DFT results

r2SCAN+rVV10 predicts that La₅SrSb₆ in C2/m has a DOS at EF with SOC of 0.36 per eV per atom.
r²SCAN predicts that MnPtCu2 in I4/mmm has a magnitude of the Mn spin magnetic moment with spin-orbit coupling of 3.96 μB, a magnitude of the Pt spin magnetic moment with spin-orbit coupling of 0.18 μB and a total spin magnetic moment with spin-orbit coupling of 4.31 μB per formula unit.